First-principles data

tetragonal (P42/nmc) HfO2 with Al on 6.25% of the cation sites and compensating vacancies on 1.56% of the O sites, clamped to the polar phase's (001) plane at -1% biaxial strain, in its own lowest orientation, one quasi-random Hf30Al2O63 cell by PBEsol (remark: not checked against measurements; the tetragonal cell is distorted, and is tetragonal only on average) => computed band gap (counting any defect levels) 4.16 eV
amorphous HfO2 with 6.7 OH per nm², reaction Si(nBu)(OH)3 → Si(nBu)(OH)2* + OH* (Si(nBu)(OH)3 = butyltrihydroxysilane), 1.19 nm² cell by optB88-vdW//r2SCAN+rVV10 (remark: r2SCAN+rVV10 missed its lab check on barriers; one patch of a glass that a learned potential made; other bonds change too) => activation barrier (from the adsorbed state) 0.82 eV, transition-state energy (relative to the separated reactants) -1.10 eV
hydrogenated amorphous silicon carbonitride (SiCN:H) with 39% H (modelled as Si36N22C28H54), reaction Si-CH3 + NH3 → Si-NH2 + CH4 of one molecule with one Si-CH3 bond, at one 1.87 Å bond picked as typical, with the attacked Si bonded to 2 N and 2 C, and the leaving C to 3 H and 1 Si at angles of 107°, 111° and 115° to the bond by r2SCAN+rVV10 (remark: this method missed its lab check on reaction energies; the glass is a bond-switching model) => free energy of reaction (each gas at 1 bar, with the by-product removed to the gas, 25 °C) -0.71 eV, free energy of reaction (each gas at 1 bar, with the by-product removed to the gas, 400 °C) -0.68 eV, free energy of reaction (each gas at 1 bar, with the by-product removed to the gas, 900 °C) -0.64 eV
aluminum- and titanium-doped Pca2_1 HfO<sub>2</sub> with the two dopants on 6.25% and 3.12% of the cation sites respectively and 1.56% of the O sites vacant for charge compensation, stress-free, Hf<sub>29</sub>Al<sub>2</sub>TiO<sub>63</sub> SQS supercell, one configuration by PBEsol (remark: not checked against measurements) => lattice constant a 5.222 Å, lattice constant b 4.986 Å, lattice constant c 5.027 Å
zinc blende ZnSe, B incorporated on the Zn sublattice, charge +1, no free-carrier scattering, 1e20 defects/cm³ by r2SCAN + T-matrix and Boltzmann transport (remark: this method missed its lab check on dopants that give free carriers; the defect's scattering is probably a little low) => mean phonon-defect scattering rate (0.5 THz) 0.034 ns⁻¹, mean phonon-defect scattering rate (1 THz) 0.80 ns⁻¹, mean phonon-defect scattering rate (1.5 THz) 7.6 ns⁻¹, mean phonon-defect scattering rate (2 THz) 31 ns⁻¹, mean phonon-defect scattering rate (3 THz) 73 ns⁻¹
amorphous InGaZnO<sub>4</sub> (a-InGaZnO<sub>4</sub>), O atom (bonded to 2 Ga and 1 Zn; 2.84 Å from the defect) at an O vacancy holding one H (charge +1; as H on metal; the missing O was bonded to 2 Ga and 1 Zn; nearest metals Ga at 1.9 Å, Zn at 2.4 Å, Ga at 2.9 Å, Ga at 3.0 Å and In at 3.5 Å) by r2SCAN (remark: not checked against measurements; a learned potential made the glass; without the cell's charged background, about 0.2 eV higher per unit of positive charge; with the core hole its sign may differ) => initial-state O 1s binding-energy shift (relative to its element's mean in the defect-free film) 0.28 eV, initial-state O 1s binding-energy shift (relative to the same atom without the defect) 0.28 eV
clean Si(001)-(2×1) under +3.0% biaxial strain, reaction Si2H6(g) → Si2H5* + H* (dissociative adsorption) at the two atoms of one dimer (bare Si and bare Si), A = 2.51 nm² per surface cell by transition-state theory on rev-vdW-DF2//r2SCAN+rVV10 (remark: r2SCAN+rVV10 missed its lab check on barriers) => log10 of the rate of crossing the barrier in s⁻¹ (from the gas at 1 Torr, per free site, 400 °C) 3.9, log10 of the rate of crossing the barrier in s⁻¹ (from the gas at 1 Torr, per free site, 600 °C) 3.4, log10 of the rate of crossing the barrier in s⁻¹ (from the gas at 1 Torr, per free site, 800 °C) 3.1, log10 of the rate of crossing the barrier in s⁻¹ (from the gas at 1 Torr, per free site, 1000 °C) 2.9, log10 of the rate constant of crossing the barrier in s⁻¹ (from the adsorbed state, 400 °C) 10.5, log10 of the rate constant of crossing the barrier in s⁻¹ (from the adsorbed state, 600 °C) 10.8
low quartz (SiO<sub>2</sub>), carbon-for-oxygen substitution (CO), charge state 0, total spin 1, approximate point group C1 by DD-PBE0 on HSE06 geometries => net spin on all the C atoms 1.73 electrons, net spin on all the O atoms 0.19 electrons, net spin on all the Si atoms 0.09 electrons
initially clean Ru(0001) after adsorption of 15.9 F atoms per nm², reaction F(g) → F(surface), surface area of 0.76 nm² per cell by RPBE//r2SCAN+rVV10 (remark: r2SCAN+rVV10 missed its lab check) => mean reaction energy (from zero up to this coverage) -3.19 eV
NiCuSb<sub>2</sub> (nickel copper antimonide) in #164 by r2SCAN + Boltzmann transport with electron-phonon scattering (remark: this method missed its lab check) => phonon-limited resistivity at 295 K (along a) 7.91 μΩ cm, phonon-limited resistivity at 295 K (along c) 13.6 μΩ cm, phonon-limited resistivity at 295 K (from the conductivity's mean over directions) 9.20 μΩ cm, electron mean free path at 295 K, as ρλ over the phonon-limited resistivity 12.5 nm
gas-phase reaction NiMe2(tmeda) → NiMe(tmeda) + Me, tmeda: tetramethylethylenediamine by a collision-limit estimate on ωB97M-V//PBE0-D3(BJ) (remark: not checked against measurements; unsure, as CCSD(T) disagrees) => log10 of an upper bound on the high-pressure rate constant in s⁻¹ (200 °C) -1.2, log10 of an upper bound on the high-pressure rate constant in s⁻¹ (300 °C) 2.5, log10 of an upper bound on the high-pressure rate constant in s⁻¹ (400 °C) 5.0
zinc-blende SiGe, antimony interstitial migration, an ordered alloy, path: the lowest for long-range travel within one plane, charge -1 by HSE06 (remark: a rival form or path lies close; not checked against measurements) => lowest principal value of the saddle's elastic dipole less the ground state's orientation average (positive if it expands the crystal) -5.2 eV, middle principal value of the saddle's elastic dipole less the ground state's orientation average (positive if it expands the crystal) 0.3 eV, highest principal value of the saddle's elastic dipole less the ground state's orientation average (positive if it expands the crystal) 9.3 eV
amorphous MoO<sub>3</sub> with 4.1 × 10¹⁴ OH/cm² (model of Mo native oxide), reaction C2H5O* → C2H4O + H* at a full inhibitor layer of ethanol (bound by EtOH + OH* → C2H5O* + H2O; 3.4 per nm²), A = 1.46 nm² per cell by optB88-vdW//r2SCAN+rVV10 (remark: r2SCAN+rVV10 missed its lab check on layers' densities and losses; from a constrained structure, not a true saddle; one patch of a glass that a learned potential made) => activation barrier 1.09 eV
distorted cubic TaN(100) without adsorbates, C atom (bonded to 3 H and C) of intact adsorbed acetic acid, coverage = 0.65/nm2 by r2SCAN ΔSCF on r2SCAN+rVV10 geometries (remark: its lab check passed, but had no case like this; the thin slab distorts; the surface is metastable, as it has a lower form; the slab is probably too thin, so it may be 0.4 eV off; at best metastable, as a reacted form is lower) => core-level C 1s binding energy (from the Fermi level, calibrated to one measured line) 285.93 eV
molybdenum–platinum neutral-atom pair in isolation, lowest electronic state found, classical scattering, repulsive part of the potential, Pt projectile on a stationary Mo target, lab-frame energy by scalar-relativistic r2SCAN (remark: not checked against measurements) => nuclear stopping cross section (at 303 eV) 665 eV Å², nuclear stopping cross section (at 910 eV) 1350 eV Å², nuclear stopping cross section (at 3033 eV) 2670 eV Å², nuclear stopping cross section (at 9100 eV) 4500 eV Å²
NH2 adsorbed on bare Cu(111), coverage 1.14 per nm², intact by r2SCAN+rVV10 (remark: this method missed its lab check) => adsorption energy (negative if bound) -2.53 eV
surface reaction cyclo[CH(CH<sub>2</sub>CH<sub>3</sub>)CH<sub>2</sub>CH<sub>2</sub>CH<sub>2</sub>CH<sub>2</sub>](ads) → cyclo[C(CH<sub>2</sub>CH<sub>3</sub>)CH<sub>2</sub>CH<sub>2</sub>CH<sub>2</sub>CH<sub>2</sub>](ads) + H(ads) on Mo(110) by harmonic transition-state theory on RPBE//rev-vdW-DF2 (remark: the reactant is unbound in this method, so this means little) => log10 of the forward rate constant in s⁻¹ (200 °C) 1.1, log10 of the forward rate constant in s⁻¹ (300 °C) 2.9, log10 of the forward rate constant in s⁻¹ (400 °C) 4.3
(La, P) co-doped rutile TiO<sub>2</sub> with 1 La and 1 P on Ti sites in 8 formula units, lowest in energy of the configurations sampled, zero-stress P1 structure, undistorted rutile axes a ≤ b, monodomain at 0 K with strain held fixed by LDA (remark: the same calculation in r2SCAN+rVV10 missed its lab check; the rutile cell is partly reconstructed; undoped rutile TiO2 comes out much too soft) => lowest principal static permittivity 13.8, middle principal static permittivity 25.6, highest principal static permittivity 30.0
gas-phase reaction SiMeCl3 + H2O → SiMeCl2(OH) + HCl by transition-state theory on PBE0-D3(BJ) (remark: not checked against measurements; the barrier from the reactants' complex may be much higher) => log10 of the rate per molecule in s⁻¹ under 100 Pa of the co-reactant (200 °C) -5.6, log10 of the rate per molecule in s⁻¹ under 100 Pa of the co-reactant (300 °C) -4.2, log10 of the rate per molecule in s⁻¹ under 100 Pa of the co-reactant (400 °C) -3.2
amorphous In-Ga oxide (In:Ga = 2:1), O atom (bonded to 4 In; 3.18 Å from the defect) at an O vacancy holding one H (charge -1; as H on metal; the missing O was bonded to 2 In and 1 Ga; nearest metals In at 1.4 Å, In at 1.9 Å, Ga at 2.2 Å, In at 3.4 Å and In at 3.4 Å) by HSE06 on r2SCAN geometries (remark: such values missed their lab check; a learned potential made the glass; metals trap two of the electrons, and in HSE06 such forms are almost never as stable as charge +1) => quadrupole coupling C_Q of ¹⁷O 1.93 MHz
clean TiN(100), bis(cyclopentadienyl)dihydridomolybdenum adsorbed on a full inhibitor layer of bis(dimethylamino)dimethylsilane (bound by SiMe2(NMe2)2 → SiC4H12N* + C2H6N*; 1.1 per nm²), 1.78 nm² surface unit cell, gas-phase pressure of 10 Pa by transition-state theory on r2SCAN+rVV10 (remark: not checked against measurements; its electronic state is in doubt; with estimated vibrations) => log10 of the equilibrium fractional coverage by the intact molecule, ignoring reactions (250 °C) -7.1
amorphous mixed oxide of indium, gallium and zinc in the atomic proportions 1:2:1, Ga atom (bonded to 4 O at 1.82 to 1.94 Å), pristine structure from quench run 3 by r2SCAN (remark: such values missed their lab check; a learned potential made the glass) => quadrupole coupling C_Q of ⁷¹Ga 20.1 MHz, field-gradient asymmetry η 0.37
D022 Ni<sub>3</sub>V, relaxed using the r2SCAN functional by LAK + Boltzmann transport with a constant mean free path (remark: the same calculation in r2SCAN missed its lab check) => apparent carrier density from the size of the mean Hall coefficient at 295 K 7.24 ×10²² cm⁻³, Hall mobility at 295 K per nm of mean free path 0.696 cm²/(V s)
GaN (gallium nitride), phosphorus-for-nitrogen substitution (PN), charge +1, spin 1/2, about C1 symmetry, nucleus: N with 4 Ga at 1.93 to 1.97 Å, 3.2 Å from the atom with the most spin by HSE06 (remark: the sign means little, as η is near 1) => quadrupole coupling eQVzz/h of ¹⁴N 0.42 MHz, field-gradient asymmetry η 0.93
amorphous In-Ga-O with In:Ga = 1:1, In atom (bonded to 6 O; 2.74 Å from the defect) at interstitial H (charge +1; as a hydroxyl; nearest metals In at 2.6 Å, In at 2.7 Å, In at 2.7 Å, In at 3.0 Å and Ga at 3.0 Å) by HSE06 on r2SCAN geometries (remark: such values missed their lab check, which had only other elements; a learned potential made the glass; includes a lasting rearrangement of the glass) => quadrupole coupling C_Q of ¹¹⁵In -189 MHz
HfZrO4 in Pc, Mn on Hf's site, net spin 2 μB at charge +1 and 3 μB at charge 0 by DD-r2SCAN (remark: the spin is unsure; may be a broken-symmetry spin state; the host also self-traps holes; such values missed their lab check) => vertical emission energy if radiative (hole capture at charge 0) 0.11 eV, vertical photoionization energy (hole release from charge +1) 2.50 eV
monoclinic (P21/c) ZrO2 with N on 1.56% of the anion sites and F on 1.56% of the anion sites, stress-free, Zr32O62NF cell by LDA => mean static permittivity (at fixed strain) 19.3, lowest principal static permittivity (at fixed strain) 16.0, middle principal static permittivity (at fixed strain) 20.2, highest principal static permittivity (at fixed strain) 21.8
adsorbed Si atom on Hf/Si-terminated HfSi(001) (FeB type), most stable bulk-truncated termination by r2SCAN + transition-state theory with r2SCAN vibrations (remark: this method missed its lab check on pure metals' adatoms; this ideal face wouldn't be stable in equilibrium) => log10 of the defect's own diffusion coefficient in cm²/s at 300 °C (along [010]) -14.3
β-Si<sub>3</sub>N<sub>4</sub>, germanium-for-nitrogen substitution (GeN), charge -2, spin 1/2, on the N site with 3 Si at a mean 1.74 Å, about Cs symmetry, nucleus: Si with 3 N at 1.77 to 1.83 Å and 1 Ge at 2.19 Å, with the most spin by HSE06 (remark: this charge is never the stable one) => net spin on the atom (in its Voronoi cell) 0.318 electrons, net s spin on the atom (in its PAW sphere) 0.039 electrons, net p spin on the atom (in its PAW sphere) 0.081 electrons, net d spin on the atom (in its PAW sphere) 0.032 electrons
gaseous ZnMe2(CO) by PBE0-D3(BJ) => dipole moment 0.56 D, HOMO energy -7.07 eV, computed HOMO-LUMO gap 5.98 eV, zero-point energy 199.7 kJ/mol, standard entropy at 298 K 411 J/(mol K), harmonic wavenumber of the strongest infrared band 714 cm-1
reaction Rh(cod)Cp(g) + 1/4 CH3OH(g) → Rh(s) + cod(g) + CpH(g) + 1/4 CO(g), cod: 1,5-cyclooctadiene by ωB97M-V with measured sublimation enthalpies (remark: this method missed its lab check) => reaction enthalpy at 298 K 0.05 eV
gaseous ZrMe by r2SCAN-D4//PBE0-D3(BJ) (remark: a ground state's spin is unsure) => energy of the quartet relative to the doublet -14.8 kJ/mol